TiMnCoGe (F-43m, no. 216) | HSE | calculated widest band gap in the vicinity of the Fermi level: 1.212 eV | calculated energy gap between occupied and unoccupied states: 1.212 eV
Zn2TaN3 (Cmc2_1, no. 36), (100) face, 4.9 Å thick | HSE | surface formation energy: 1.05 J/m^2